Relaxed structures from a DFT study of interstitial O near the interface of amorphous ZrO2 on amorphous Al2O3

They can include metastable forms and reference structures, such as a clean host or a free molecule. Learned potentials proposed many of the starting structures, and made any amorphous part.

A periodic cell (Al52O159Zr40), relaxed in r2SCAN:
251
Lattice="11 0 0 0 11 0 0 0 23.5601" pbc="T T T"
O 0.706 4.495 0.149
Al 3.288 7.118 0.089
Zr 0.026 6.544 0.172
Zr 4.637 2.231 0.43
Zr 1.113 9.449 0.385
O 9.605 3.087 0.524
O 7.08 7.227 0.534
O 2.311 0.135 0.579
O 3.73 5.394 0.561
Zr 8.133 1.771 0.831
O 10.095 8.277 1.054
Zr 8.032 8.898 1.065
Zr 4.484 9.964 1.056
O 1.667 7.535 1.279
O 4.378 7.757 1.425
O 8.601 10.916 1.42
O 7.437 4.961 1.615
O 0.848 1.929 1.672
O 6.313 9.798 1.774
Zr 5.349 5.775 1.889
O 4.343 1.052 1.999
O 5.002 3.651 2.004
O 10.215 5.855 2.126
Zr 10.998 3.795 2.168
O 0.767 9.788 2.399
O 6.958 1.596 2.593
O 3.334 9.855 2.721
Zr 2.086 0.583 2.768
O 1.615 4.316 3.071
Zr 10.632 8.037 3.062
O 8.495 8.919 3.119
Zr 2.96 7.915 3.251
Zr 8.282 5.326 3.418
O 3.93 6.131 3.381
O 6.637 6.689 3.385
Zr 7.42 10.762 3.466
Zr 5.182 2.373 3.595
O 9.486 3.588 3.582
O 1.239 7.043 3.923
O 3.295 1.589 4.117
O 9.074 0.734 4.194
O 6.931 3.911 4.228
O 9.377 6.946 4.406
O 0.976 0.747 4.462
O 6.036 9.55 4.458
Zr 2.646 4.998 4.618
O 4.389 3.901 4.702
Zr 7.442 7.935 4.879
Zr 8.343 2.493 5.031
O 10.891 8.958 4.966
O 6.481 1.421 5.145
O 3.414 8.387 5.159
Zr 10.406 10.833 5.514
O 1.789 3.401 5.643
O 8.447 9.68 5.628
O 7.5 5.969 5.714
Zr 2.337 1.419 5.973
Zr 5.792 4.759 5.995
Zr 10.881 7.143 6.068
Zr 4.758 9.45 6.146
O 1.574 5.919 6.176
O 4.149 0.423 6.291
O 10.034 1.976 6.281
O 10.163 5.168 6.292
O 4.132 5.915 6.45
O 7.686 3.444 6.727
O 6.491 8.312 6.668
O 1.302 10.866 6.763
O 4.831 3.259 7.201
Zr 0.711 4.126 7.215
Zr 5.753 1.433 7.433
O 1.081 8.098 7.449
Zr 8.464 5.241 7.545
O 7.779 0.815 7.632
O 9.354 7.327 7.644
Zr 7.807 9.704 7.571
O 9.921 10.462 7.564
Zr 2.851 6.918 7.699
O 1.567 2.332 7.914
O 5.821 10.372 7.926
O 6.395 5.295 7.983
O 3.752 8.758 7.969
Zr 9.536 1.632 8.253
O 9.976 3.751 8.436
Zr 0.746 9.888 8.439
O 1.512 5.458 8.547
O 3.992 1.031 8.884
Zr 5.068 4.221 9.045
O 6.173 2.438 9.233
O 4.088 6.073 9.419
O 10.99 0.753 9.506
O 8.398 9.314 9.487
Zr 4.323 10.07 9.534
O 8.558 5.602 9.577
Zr 2.261 1.799 9.774
O 3.176 3.676 9.803
O 2.195 10.453 9.807
Zr 9.462 7.465 9.889
O 0.044 8.75 10.036
O 8.893 2.183 10.122
O 5.804 8.52 10.149
O 2.272 7.44 10.222
Zr 2.067 5.377 10.503
O 0.759 3.744 10.624
Zr 9.546 4.065 10.63
O 5.851 10.98 10.688
Zr 5.658 1.916 11.138
O 5.562 4.065 11.099
O 10.636 6.104 11.072
Zr 4.5 7.284 11.055
Zr 7.301 9.639 11.192
Zr 10.204 0.842 11.446
O 3.685 9.134 11.423
O 3.731 1.63 11.472
Zr 1.571 8.987 11.526
O 8.462 7.863 11.587
O 1.296 1.458 11.723
O 8.269 0.33 11.968
O 8.191 4.483 12.194
O 3.22 5.983 12.185
O 6.169 6.588 12.21
O 10.136 2.731 12.252
Al 0.836 3.177 12.331
Al 6.459 4.848 12.341
O 10.972 10.122 12.301
Al 10.753 6.353 12.846
Al 2.745 1.259 12.918
O 6.548 2.099 12.951
O 1.129 7.525 12.961
O 0.674 4.842 13.135
Al 7.566 7.364 13.11
O 6.982 9.115 13.16
O 2.145 10.524 13.407
Al 8.202 1.366 13.542
O 2.122 2.896 13.54
O 9.102 6.352 13.695
Al 2.768 6.729 13.78
O 4.272 0.688 13.858
O 9.912 0.787 13.874
O 6.513 4.598 14.104
O 3.613 8.28 14.094
Al 0.366 10.674 14.068
Al 8.32 4.559 14.166
Al 5.713 1.497 14.417
Al 3.634 10.052 14.415
O 8.734 2.86 14.496
O 4.378 5.973 14.576
O 7.123 0.442 14.722
Al 1.569 4.298 14.663
Al 6.92 9.671 14.846
O 6.815 7.347 14.898
Al 10.323 2.14 15.13
O 0.923 1.166 15.156
O 1.834 6.07 15.184
Al 4.948 7.568 15.158
Al 5.141 4.534 15.316
O 10.862 9.623 15.396
O 0.038 3.817 15.527
O 3.23 4.081 15.535
O 5.251 9.504 15.457
O 5.388 2.709 15.619
O 8.286 9.161 15.842
O 8.461 5.183 15.963
O 3.1 10.668 15.993
Al 8.241 7.29 16.072
Al 2.224 1.145 16.293
O 2.864 2.941 16.364
O 10.008 7.057 16.406
O 9.677 1.226 16.515
Al 10.294 5.169 16.619
Al 9.36 10.418 16.552
Al 0.094 8.432 16.686
O 4.312 7.339 16.825
Al 2.313 6.238 16.971
O 5.791 4.846 17.061
Al 4.385 10.23 17.216
Al 5.53 2.354 17.379
O 1.649 7.897 17.368
Al 7.591 4.656 17.47
O 0.775 5.468 17.538
O 5.275 0.685 17.577
O 7.266 2.835 17.601
O 7.361 7.104 17.647
Al 8.547 1.653 17.766
O 10.391 9.694 17.819
O 8.04 10.973 17.805
O 2.361 1.488 17.984
Al 5.619 7.559 17.979
Al 2.586 3.321 18.143
O 9.624 4.351 18.112
O 3.191 5.134 18.133
O 5.571 9.278 18.206
O 2.994 10.041 18.435
O 4.419 3.103 18.674
Al 4.908 4.938 18.67
Al 2.137 8.624 18.9
Al 6.901 10.218 18.884
O 1.141 3.516 19.183
Al 0.144 5.032 19.216
O 7.61 5.092 19.219
O 9.17 2.028 19.343
O 5.312 6.556 19.365
Al 8.015 6.926 19.438
Al 10.69 10.342 19.446
Al 2.675 0.455 19.505
O 9.747 6.815 19.646
O 7.689 8.818 19.677
O 0.857 0.577 19.833
Al 8.808 3.817 19.756
O 0.679 8.949 19.857
O 1.126 6.207 20.182
O 3.054 7.892 20.184
O 6.7 0.391 20.281
Al 0.966 2.268 20.423
O 2.738 1.992 20.473
O 5.347 4.418 20.488
Al 3.985 3.187 20.631
Al 0.004 7.514 20.61
O 9.434 10.754 20.585
Al 8.258 1.258 20.719
O 10.226 4.23 20.754
O 3.74 10.614 20.802
O 7.811 3.017 21.03
Al 2.693 6.283 21.014
Al 5.719 6.069 21.196
O 7.272 6.933 21.165
O 2.98 4.503 21.366
Al 7.257 8.673 21.385
Al 3.965 8.848 21.402
Al 5.284 0.252 21.461
O 5.067 2.195 21.628
O 5.668 9.336 21.694
Al 6.381 3.449 21.861
O 4.325 6.934 21.957
O 0.422 2.394 22.12
O 0.047 8.042 22.31
Al 9.505 10.608 22.337
O 8.447 0.999 22.495
Al 10.319 3.844 22.556
O 6.377 5.058 22.617
O 8.385 9.268 22.601
O 1.944 6.336 22.667
O 9.395 5.492 22.961
Al 2.473 4.53 23.132
O 3.104 8.908 23.054
O 0.041 10.94 23.089
O 5.118 0.326 23.242
O 2.75 2.755 23.447
Al 1.252 1.517 23.504
O 6.584 2.695 23.52
Al 7.735 5.687 23.549

A periodic cell (Al52O159Zr40, charge -1, net moment 1 μB), relaxed in r2SCAN:
251
Lattice="11 0 0 0 11 0 0 0 23.5601" pbc="T T T"
O 0.723 4.47 0.124
Zr 0.07 6.525 0.205
Zr 1.17 9.48 0.291
Zr 4.636 2.267 0.438
O 3.956 5.321 0.399
O 6.938 7.233 0.426
O 2.366 0.146 0.459
O 9.622 3.052 0.515
Zr 8.136 1.739 0.756
O 9.844 8.089 1.048
Zr 4.44 9.985 0.99
Zr 7.941 8.875 1.072
O 4.309 7.701 1.372
O 8.533 10.889 1.378
O 7.473 5.01 1.516
O 1.337 7.694 1.509
O 0.909 1.925 1.626
O 6.218 9.783 1.792
Zr 5.417 5.754 1.859
O 4.286 1.047 1.976
O 5.026 3.64 2.025
O 10.236 5.704 2.086
Zr 0.027 3.77 2.168
O 0.578 10.005 2.234
O 6.92 1.605 2.478
O 3.185 9.795 2.592
Zr 2.055 0.59 2.751
Zr 10.667 8.216 2.937
O 1.672 4.294 3.061
O 8.479 9.006 3.12
Zr 2.982 7.849 3.203
Zr 8.363 5.356 3.321
O 6.727 6.726 3.315
O 3.97 6.078 3.355
Zr 7.404 10.822 3.431
Zr 5.203 2.331 3.598
O 9.541 3.591 3.614
O 1.219 7.064 3.967
O 3.319 1.545 4.133
O 9.069 0.735 4.203
O 6.993 3.956 4.195
O 9.448 6.985 4.309
O 0.99 0.76 4.469
O 6.084 9.608 4.474
Zr 2.742 4.889 4.614
O 4.461 3.841 4.755
O 10.976 9.063 4.847
Zr 7.5 7.968 4.859
O 6.539 1.425 5.03
Zr 8.366 2.529 5.04
O 3.473 8.411 5.059
Zr 10.397 10.858 5.538
O 1.785 3.36 5.65
O 7.537 6.033 5.725
O 8.538 9.605 5.711
Zr 0.136 7.158 5.787
Zr 2.365 1.394 6
Zr 5.888 4.745 6.019
O 1.715 5.866 6.136
Zr 4.791 9.444 6.149
O 4.2 0.423 6.337
O 10.056 1.984 6.299
O 10.238 5.414 6.449
O 4.222 5.91 6.477
O 6.468 8.312 6.629
O 7.764 3.541 6.704
O 1.329 10.849 6.774
O 4.938 3.223 7.234
Zr 0.727 4.129 7.236
O 1.053 8.047 7.386
O 7.791 0.8 7.64
Zr 5.763 1.366 7.592
Zr 8.476 5.37 7.591
Zr 7.861 9.559 7.65
O 9.957 10.472 7.6
Zr 2.905 6.873 7.711
O 8.937 7.558 7.89
O 3.71 8.744 7.942
O 1.589 2.344 7.955
O 6.426 5.292 8.018
O 5.84 10.301 8.004
Zr 9.552 1.612 8.28
O 10.018 3.758 8.445
Zr 0.75 9.851 8.442
O 1.557 5.436 8.545
O 3.962 0.999 8.944
Zr 5.113 4.18 9.077
O 6.156 2.376 9.351
O 4.112 6.044 9.453
O 0.028 0.772 9.56
O 8.587 5.604 9.618
O 8.444 9.534 9.64
Zr 4.288 10.041 9.559
O 3.221 3.634 9.784
O 2.167 10.431 9.841
Zr 2.206 1.78 9.859
Zr 9.4 7.522 9.961
O 0.066 8.691 10.009
O 8.943 2.191 10.136
O 5.782 8.515 10.175
O 2.308 7.418 10.254
Zr 2.149 5.333 10.499
Zr 9.604 4.095 10.642
O 0.857 3.728 10.709
O 5.709 10.973 10.789
O 5.537 4.044 11.142
O 10.611 6.087 11.119
Zr 4.465 7.3 11.109
Zr 7.236 9.711 11.239
Zr 5.559 1.906 11.311
Zr 10.115 0.906 11.504
Zr 1.528 8.976 11.547
O 3.654 9.134 11.463
O 3.624 1.657 11.593
O 8.375 7.897 11.614
O 1.226 1.473 11.886
O 8.103 0.473 11.987
O 8.187 4.464 12.143
O 3.206 5.924 12.221
O 6.131 6.594 12.225
O 10.146 2.805 12.283
Al 6.481 4.869 12.302
O 10.861 10.085 12.25
Al 0.854 3.224 12.462
Al 10.744 6.319 12.89
O 1.103 7.508 12.987
Al 2.654 1.257 13.078
Al 7.515 7.382 13.13
O 6.311 2.071 13.151
O 6.949 9.135 13.199
O 0.631 4.831 13.279
O 2.044 10.422 13.357
Al 8.014 1.373 13.606
O 2.138 2.94 13.732
O 9.051 6.342 13.669
O 9.818 0.763 13.796
Al 2.692 6.642 13.817
O 4.108 0.614 13.996
Al 0.26 10.613 14.001
Al 8.354 4.571 14.12
O 6.575 4.679 14.053
O 3.606 8.174 14.052
O 8.662 2.857 14.439
Al 3.494 9.939 14.385
Al 5.492 1.405 14.728
O 4.287 5.897 14.713
O 7.027 0.447 14.813
Al 1.528 4.219 14.938
O 6.768 7.311 14.9
Al 6.884 9.69 14.874
O 0.835 1.063 15.142
Al 10.23 2.087 15.073
O 1.766 6.043 15.236
Al 4.916 7.551 15.185
Al 5.348 4.676 15.305
O 5.189 9.485 15.412
O 10.887 9.547 15.39
O 5.107 2.947 15.54
O 10.898 3.742 15.584
O 8.284 9.143 15.789
O 8.375 5.142 15.947
Al 8.237 7.264 16.021
O 2.843 10.28 15.986
O 10.004 6.91 16.187
O 9.444 1.175 16.349
O 2.5 4.125 16.521
Al 1.583 0.368 16.59
Al 10.192 5.088 16.627
Al 0.12 8.204 16.556
Al 9.435 10.319 16.606
O 5.112 0.81 16.834
O 4.504 7.424 16.887
Al 4.368 10.206 17.038
O 5.822 4.915 17.082
Al 2.176 5.962 17.066
Al 5.362 2.47 17.249
O 1.687 7.794 17.306
Al 7.608 4.59 17.499
O 7.121 2.772 17.568
O 0.193 10.831 17.642
Al 8.454 1.611 17.692
O 0.554 5.543 17.685
O 7.49 7.17 17.659
O 2.326 1.449 17.768
O 10.087 9.071 17.806
O 8.116 10.895 17.871
Al 2.42 3.18 17.989
O 9.448 4.225 18.035
Al 5.785 7.715 17.997
O 5.639 9.469 18.164
O 3.038 10.099 18.395
O 4.26 3.223 18.489
Al 4.904 5.093 18.639
O 3.175 5.596 18.682
Al 2.174 8.635 18.765
Al 7.034 10.146 18.973
O 1.089 3.532 19.151
O 9.139 1.98 19.261
O 7.621 5.082 19.26
Al 10.781 10.403 19.333
Al 0.077 5.099 19.352
O 5.545 6.667 19.369
Al 2.678 0.456 19.508
Al 8.062 6.882 19.466
Al 8.788 3.745 19.723
O 9.802 6.754 19.716
O 7.678 8.726 19.749
O 0.726 8.963 19.762
O 0.933 0.576 20
O 3.096 7.942 20.066
O 6.71 0.382 20.251
O 2.779 2.046 20.316
Al 1 2.301 20.423
O 5.327 4.443 20.35
O 1.101 6.202 20.351
Al 3.977 3.254 20.537
Al 2.85 6.17 20.476
O 9.474 10.696 20.502
Al 0.059 7.588 20.639
Al 8.294 1.211 20.661
O 10.186 4.176 20.737
O 3.761 10.64 20.775
O 7.792 2.945 20.968
Al 5.83 6.037 21.116
O 2.971 4.531 21.318
O 7.399 6.878 21.272
Al 3.982 8.857 21.308
Al 5.296 0.276 21.442
O 5.048 2.216 21.532
Al 7.252 8.611 21.461
O 5.675 9.34 21.671
Al 6.388 3.39 21.814
O 4.402 6.917 21.784
O 0.458 2.424 22.105
O 0.111 8.14 22.345
Al 9.547 10.559 22.27
O 8.502 0.968 22.427
O 6.419 4.997 22.503
Al 10.332 3.849 22.567
O 8.38 9.277 22.614
O 9.43 5.497 22.929
O 1.996 6.373 22.891
O 3.172 8.868 22.987
O 0.056 10.952 23.049
Al 2.501 4.586 23.076
O 5.14 0.361 23.217
O 2.777 2.789 23.395
Al 7.737 5.751 23.409
Al 3.56 7.041 23.403
Al 1.296 1.538 23.459
O 6.58 2.666 23.461

A periodic cell (Al52O159Zr40), relaxed in r2SCAN:
251
Lattice="11 0 0 0 11 0 0 0 23.5601" pbc="T T T"
O 0.723 4.468 0.132
Zr 0.073 6.513 0.235
Zr 1.173 9.48 0.288
O 2.368 0.148 0.449
Zr 4.628 2.265 0.441
O 3.983 5.317 0.387
O 6.921 7.191 0.445
O 9.62 3.05 0.52
Zr 8.114 1.77 0.8
Zr 4.432 9.987 0.988
O 9.81 8.06 1.069
Zr 7.911 8.837 1.078
O 4.304 7.704 1.37
O 8.513 10.889 1.353
O 7.475 4.978 1.539
O 1.323 7.708 1.52
O 0.908 1.922 1.634
O 6.207 9.769 1.803
Zr 5.42 5.751 1.865
O 4.292 1.043 1.979
O 5.016 3.636 2.034
O 10.234 5.688 2.097
Zr 0.022 3.76 2.18
O 0.565 10.018 2.223
O 6.93 1.615 2.543
O 3.171 9.796 2.583
Zr 2.046 0.587 2.756
Zr 10.67 8.23 2.939
O 1.677 4.3 3.041
O 8.478 9.018 3.123
Zr 2.984 7.855 3.205
Zr 8.369 5.358 3.344
O 6.74 6.74 3.309
O 3.976 6.089 3.356
Zr 7.404 10.802 3.416
Zr 5.185 2.339 3.613
O 9.535 3.58 3.625
O 1.227 7.059 3.97
O 3.321 1.532 4.142
O 6.991 3.964 4.204
O 9.027 0.724 4.255
O 9.46 6.999 4.308
O 0.973 0.771 4.461
O 6.099 9.645 4.499
Zr 2.725 4.905 4.6
O 4.445 3.861 4.741
O 0.002 9.075 4.84
Zr 7.509 7.969 4.868
O 6.477 1.497 5.148
Zr 8.358 2.534 5.063
O 3.485 8.43 5.055
Zr 10.402 10.853 5.549
O 1.771 3.37 5.632
O 7.561 6.032 5.702
O 8.579 9.556 5.731
Zr 0.135 7.163 5.786
Zr 2.351 1.409 5.995
Zr 5.885 4.769 5.991
O 1.711 5.87 6.139
Zr 4.789 9.456 6.162
O 10.081 2.012 6.304
O 4.171 0.434 6.388
O 10.239 5.41 6.441
O 4.222 5.931 6.466
O 6.469 8.317 6.635
O 7.763 3.544 6.723
O 1.326 10.855 6.766
O 4.926 3.258 7.201
Zr 0.73 4.132 7.227
O 1.063 8.057 7.379
Zr 5.813 1.406 7.478
O 7.826 0.798 7.586
Zr 8.486 5.375 7.593
O 9.972 10.479 7.613
Zr 2.905 6.884 7.701
Zr 7.87 9.562 7.65
O 8.957 7.54 7.894
O 3.721 8.76 7.945
O 1.634 2.353 7.951
O 6.432 5.343 7.981
O 5.86 10.344 7.995
Zr 9.56 1.624 8.269
Zr 0.771 9.854 8.436
O 10.032 3.766 8.457
O 1.56 5.441 8.541
Zr 5.124 4.228 9.02
O 4.049 1.063 9.064
O 6.224 2.431 9.249
O 4.115 6.068 9.429
O 0.057 0.794 9.549
Zr 4.323 10.059 9.55
O 8.582 5.598 9.627
O 8.46 9.513 9.631
O 3.246 3.647 9.784
O 2.197 10.45 9.821
Zr 2.22 1.796 9.867
Zr 9.413 7.517 9.96
O 0.079 8.695 10.005
O 8.951 2.187 10.136
O 5.798 8.515 10.156
O 2.311 7.421 10.256
Zr 2.161 5.327 10.487
Zr 9.604 4.094 10.645
O 0.869 3.723 10.723
O 5.745 10.966 10.821
Zr 5.502 1.924 11.112
O 5.568 4.07 11.074
O 10.61 6.081 11.126
Zr 4.481 7.301 11.093
Zr 7.262 9.696 11.234
O 3.674 9.138 11.45
Zr 10.156 0.901 11.467
Zr 1.556 8.969 11.531
O 3.608 1.702 11.617
O 8.389 7.892 11.628
O 1.223 1.472 11.91
O 8.19 0.402 11.983
O 8.202 4.478 12.174
O 3.204 5.93 12.207
O 6.13 6.567 12.22
O 10.901 10.097 12.231
O 10.14 2.796 12.292
Al 6.479 4.838 12.296
Al 0.85 3.227 12.476
Al 10.737 6.325 12.891
O 6.381 2.091 12.956
O 1.101 7.513 12.992
Al 2.661 1.265 13.086
Al 7.496 7.369 13.12
O 6.886 9.112 13.182
O 0.629 4.839 13.297
O 2.082 10.434 13.368
Al 8.072 1.378 13.534
O 9.047 6.359 13.707
O 9.831 0.758 13.829
O 2.131 2.943 13.752
Al 2.68 6.636 13.802
O 4.139 0.627 13.992
Al 0.298 10.637 13.956
O 6.55 4.613 14.057
Al 8.344 4.556 14.118
O 3.618 8.161 14.053
Al 5.557 1.519 14.439
Al 3.538 9.938 14.397
O 8.655 2.839 14.466
O 4.258 5.833 14.689
O 7.005 0.485 14.752
Al 6.818 9.715 14.827
Al 1.522 4.238 14.945
O 6.733 7.258 14.88
Al 10.243 2.089 15.09
O 0.846 1.056 15.159
Al 4.903 7.489 15.165
Al 5.314 4.61 15.309
O 1.742 6.085 15.252
O 10.901 9.559 15.312
O 5.176 9.494 15.448
O 5.136 2.835 15.547
O 10.897 3.746 15.593
O 8.236 9.112 15.702
O 8.383 5.157 15.946
Al 8.209 7.199 15.978
O 2.864 10.276 15.994
O 9.983 6.965 16.253
O 9.526 1.146 16.409
Al 0.2 8.193 16.4
Al 9.262 10.344 16.435
O 2.509 4.137 16.512
Al 1.605 0.343 16.568
Al 10.196 5.091 16.646
O 4.461 7.349 16.854
O 5.815 4.885 17.063
Al 2.196 5.976 17.081
Al 4.338 10.175 17.123
O 5.056 0.743 17.339
Al 5.369 2.401 17.291
O 1.669 7.812 17.309
Al 7.602 4.563 17.489
O 7.134 2.754 17.55
O 7.475 7.169 17.628
O 10.305 9.393 17.64
Al 8.447 1.586 17.706
O 0.561 5.545 17.687
O 2.204 1.444 17.776
O 0.233 10.58 17.787
O 8.033 10.867 17.773
Al 2.408 3.18 17.982
O 9.45 4.186 18.021
Al 5.753 7.642 17.956
O 5.578 9.361 18.205
O 2.949 10.084 18.41
O 4.239 3.247 18.468
Al 4.881 5.063 18.628
O 3.161 5.611 18.696
Al 2.095 8.629 18.802
Al 6.956 10.151 18.929
O 1.096 3.549 19.156
O 7.628 5.074 19.236
O 9.132 1.931 19.271
O 5.532 6.633 19.346
Al 0.08 5.103 19.357
Al 8.051 6.887 19.438
Al 2.716 0.473 19.502
Al 10.808 10.461 19.571
Al 8.79 3.731 19.714
O 9.792 6.738 19.695
O 7.728 8.773 19.702
O 0.63 8.936 19.794
O 0.975 0.615 20.052
O 3.046 7.956 20.086
O 6.71 0.374 20.242
O 2.803 2.065 20.291
O 5.334 4.433 20.35
O 1.088 6.197 20.375
Al 1.037 2.353 20.453
Al 2.845 6.175 20.492
Al 3.99 3.265 20.551
O 9.456 10.722 20.611
Al 8.268 1.212 20.692
O 10.188 4.159 20.734
Al 0.013 7.548 20.686
O 3.768 10.649 20.765
O 7.785 2.945 20.957
Al 5.839 6.038 21.099
O 7.386 6.913 21.213
O 2.964 4.528 21.326
Al 3.982 8.862 21.296
Al 5.302 0.276 21.441
Al 7.265 8.642 21.407
O 5.052 2.217 21.547
O 5.678 9.34 21.64
Al 6.392 3.395 21.822
O 4.396 6.91 21.76
O 0.462 2.428 22.119
O 0.1 8.121 22.376
Al 9.478 10.594 22.395
O 8.434 0.997 22.468
O 6.456 5.009 22.48
Al 10.332 3.851 22.576
O 8.346 9.266 22.632
O 9.432 5.494 22.931
O 2.004 6.373 22.917
O 3.182 8.871 22.979
Al 2.505 4.589 23.09
O 0.038 10.955 23.075
O 5.149 0.357 23.218
O 2.773 2.791 23.401
Al 7.748 5.715 23.45
Al 3.578 7.041 23.394
Al 1.296 1.541 23.472
O 6.57 2.694 23.485
